DFT results

We ran PBEsol on Ga4InP2As3 (I-4m2, tetragonal) and found that its direction-averaged hole mass mh (harmonic mean) is 0.103 m_0, its Hill-averaged shear modulus GH is 42.17 GPa, its Hill-averaged Young's modulus is 105.7 GPa, its elastic constant C11 is 135.1 GPa and its elastic constant C12 is 26.35 GPa.
When ZnCdMgTe3 (Cm, monoclinic) is calculated with mBEEF, the direction-averaged hole mass mh (harmonic mean) is 0.347 m_0.